DFT-r2SCAN predicts that Li2SeO4·H2O (space group P21) has a rms displacement at 298 K (Se, b) of 0.099 Å, a rms displacement at 298 K (Se, c) of 0.096 Å, a rms displacement at 298 K (O, a) of 0.144 Å, a rms displacement at 298 K (O, b) of 0.140 Å and a rms displacement at 298 K (O, c) of 0.136 Å. r²SCAN+rVV10 predicts that AuYTe2 (space group R3m) has a rms displacement at 298 K (Y, c) of 0.135 Å, a rms displacement at 298 K (Y, perpendicular to c) of 0.105 Å, a rms displacement at 298 K (Au, c) of 0.179 Å, a rms displacement at 298 K (Au, perpendicular to c) of 0.120 Å, a rms displacement at 298 K (Te, c) of 0.122 Å and a rms displacement at 298 K (Te, perpendicular to c) of 0.110 Å. DFT-r2SCAN predicts that CuYPbS3 (space group Pnma) has a rms displacement at 298 K (Cu, a) of 0.103 Å, a rms displacement at 298 K (Cu, b) of 0.122 Å, a rms displacement at 298 K (Cu, c) of 0.127 Å, a rms displacement at 298 K (S, a) of 0.096 Å, a rms displacement at 298 K (S, b) of 0.091 Å and a rms displacement at 298 K (S, c) of 0.093 Å. DFT-r2SCAN predicts that Na3VO4·3H2O (space group R3) has a rms displacement at 298 K (H, c) of 0.150 Å and a rms displacement at 298 K (H, perpendicular to c) of 0.158 Å. r²SCAN+U predicts that InScMnF6 (space group P312) has a rms displacement at 298 K (F, c) of 0.205 Å and a rms displacement at 298 K (F, perpendicular to c) of 0.178 Å. r²SCAN+U gives MnAsO4·H2O (space group C2/c) a rms displacement at 298 K (Mn, a) of 0.077 Å, a rms displacement at 298 K (Mn, b) of 0.076 Å, a rms displacement at 298 K (Mn, c) of 0.075 Å, a rms displacement at 298 K (H, a) of 0.150 Å, a rms displacement at 298 K (H, b) of 0.154 Å and a rms displacement at 298 K (H, c) of 0.154 Å. r²SCAN+rVV10 gives Ag2CdSiTeSe3 (space group Cm) a rms displacement at 298 K (Ag, a) of 0.212 Å, a rms displacement at 298 K (Ag, b) of 0.256 Å, a rms displacement at 298 K (Ag, c) of 0.215 Å, a rms displacement at 298 K (Cd, a) of 0.153 Å, a rms displacement at 298 K (Cd, b) of 0.160 Å and a rms displacement at 298 K (Cd, c) of 0.174 Å. DFT-r2SCAN predicts that IrRuF6 (space group P312) has a rms displacement at 298 K (Ru, c) of 0.065 Å, a rms displacement at 298 K (Ru, perpendicular to c) of 0.066 Å, a rms displacement at 298 K (Ir, c) of 0.063 Å, a rms displacement at 298 K (Ir, perpendicular to c) of 0.065 Å, a rms displacement at 298 K (F, c) of 0.108 Å and a rms displacement at 298 K (F, perpendicular to c) of 0.095 Å. DFT-r2SCAN gives MnCuTeS (space group R3m) a rms displacement at 298 K (Cu, c) of 0.135 Å, a rms displacement at 298 K (Cu, perpendicular to c) of 0.136 Å, a rms displacement at 298 K (Mn, c) of 0.137 Å, a rms displacement at 298 K (Mn, perpendicular to c) of 0.124 Å, a rms displacement at 298 K (Te, c) of 0.122 Å and a rms displacement at 298 K (Te, perpendicular to c) of 0.120 Å. r²SCAN+U gives PtFeMg2O6 (space group R3) a rms displacement at 298 K (O, c) of 0.077 Å and a rms displacement at 298 K (O, perpendicular to c) of 0.072 Å. DFT-r2SCAN gives Ag2SiF6 (space group C2/m) a rms displacement at 298 K (Ag, a) of 0.171 Å, a rms displacement at 298 K (Ag, b) of 0.175 Å, a rms displacement at 298 K (Ag, c) of 0.143 Å, a rms displacement at 298 K (Si, a) of 0.140 Å, a rms displacement at 298 K (Si, b) of 0.136 Å and a rms displacement at 298 K (Si, c) of 0.130 Å. DFT-r2SCAN gives TiBaTeO6 (space group P312) a rms displacement at 298 K (O, c) of 0.099 Å and a rms displacement at 298 K (O, perpendicular to c) of 0.093 Å. r²SCAN+rVV10 predicts that InPSeS3 (space group P1) has a rms displacement at 298 K (In, a) of 0.113 Å, a rms displacement at 298 K (In, b) of 0.114 Å, a rms displacement at 298 K (In, c) of 0.121 Å, a rms displacement at 298 K (P, a) of 0.102 Å, a rms displacement at 298 K (P, b) of 0.105 Å and a rms displacement at 298 K (P, c) of 0.102 Å. r²SCAN+rVV10 predicts that MnZnTe2 (space group P-4m2) has a rms displacement at 298 K (Zn, c) of 0.147 Å, a rms displacement at 298 K (Zn, perpendicular to c) of 0.134 Å, a rms displacement at 298 K (Mn, c) of 0.130 Å, a rms displacement at 298 K (Mn, perpendicular to c) of 0.140 Å, a rms displacement at 298 K (Te, c) of 0.128 Å and a rms displacement at 298 K (Te, perpendicular to c) of 0.121 Å. DFT-r2SCAN gives MoSnO4 (space group I4_1md) a rms displacement at 298 K (Sn, c) of 0.049 Å, a rms displacement at 298 K (Sn, perpendicular to c) of 0.056 Å, a rms displacement at 298 K (Mo, c) of 0.048 Å, a rms displacement at 298 K (Mo, perpendicular to c) of 0.055 Å, a rms displacement at 298 K (O, c) of 0.064 Å and a rms displacement at 298 K (O, perpendicular to c) of 0.075 Å. DFT-r2SCAN predicts that BeZnSe2 (space group Cm) has a rms displacement at 298 K (Se, a) of 0.084 Å, a rms displacement at 298 K (Se, b) of 0.086 Å and a rms displacement at 298 K (Se, c) of 0.084 Å. r²SCAN+rVV10 predicts that SnAuAgBaSe4 (space group C2) has a rms displacement at 298 K (Se, a) of 0.126 Å, a rms displacement at 298 K (Se, b) of 0.137 Å and a rms displacement at 298 K (Se, c) of 0.128 Å. r²SCAN+rVV10 predicts that CuAgPSe4 (space group I-4) has a rms displacement at 298 K (Se, c) of 0.162 Å and a rms displacement at 298 K (Se, perpendicular to c) of 0.142 Å. DFT-r2SCAN predicts that Ti3GeO8 (space group C222) has a rms displacement at 298 K (O, a) of 0.081 Å, a rms displacement at 298 K (O, b) of 0.068 Å and a rms displacement at 298 K (O, c) of 0.081 Å. DFT-r2SCAN gives Cu2ZnIn2S5 (space group Cm) a rms displacement at 298 K (Cu, a) of 0.130 Å, a rms displacement at 298 K (Cu, b) of 0.126 Å, a rms displacement at 298 K (Cu, c) of 0.136 Å, a rms displacement at 298 K (Zn, a) of 0.112 Å, a rms displacement at 298 K (Zn, b) of 0.111 Å and a rms displacement at 298 K (Zn, c) of 0.112 Å. DFT-r2SCAN predicts that α-LiIO3 has a rms displacement at 298 K (Li, c) of 0.124 Å, a rms displacement at 298 K (Li, perpendicular to c) of 0.137 Å, a rms displacement at 298 K (I, c) of 0.084 Å, a rms displacement at 298 K (I, perpendicular to c) of 0.090 Å, a rms displacement at 298 K (O, c) of 0.118 Å and a rms displacement at 298 K (O, perpendicular to c) of 0.115 Å. DFT-r2SCAN predicts that Na2S4O6·2H2O (space group C2) has a rms displacement at 298 K (Na, a) of 0.167 Å, a rms displacement at 298 K (Na, b) of 0.126 Å, a rms displacement at 298 K (Na, c) of 0.150 Å, a rms displacement at 298 K (H, a) of 0.284 Å, a rms displacement at 298 K (H, b) of 0.218 Å and a rms displacement at 298 K (H, c) of 0.310 Å. r²SCAN+U predicts that WCrMg2O6 (space group P1) has a rms displacement at 298 K (W, a) of 0.051 Å, a rms displacement at 298 K (W, b) of 0.051 Å, a rms displacement at 298 K (W, c) of 0.051 Å, a rms displacement at 298 K (O, a) of 0.068 Å, a rms displacement at 298 K (O, b) of 0.068 Å and a rms displacement at 298 K (O, c) of 0.071 Å. DFT-r2SCAN gives HgCu2SiTe2S2 (space group C2) a rms displacement at 298 K (Cu, a) of 0.132 Å, a rms displacement at 298 K (Cu, b) of 0.131 Å, a rms displacement at 298 K (Cu, c) of 0.132 Å, a rms displacement at 298 K (Hg, a) of 0.139 Å, a rms displacement at 298 K (Hg, b) of 0.139 Å and a rms displacement at 298 K (Hg, c) of 0.147 Å.